monoclinic HfO2 (P21/c), F on O's site next to La on Hf's site, charge +1, spin 1/2, on the O site with 3 Hf at a mean 2.08 Å, about C1 symmetry by PBEsol on HSE06 geometries => integrated spin density summed over all F sites 0.00 electrons, integrated spin density summed over all Hf sites -0.02 electrons, integrated spin density summed over all La sites 0.03 electrons, integrated spin density summed over all O sites 0.99 electrons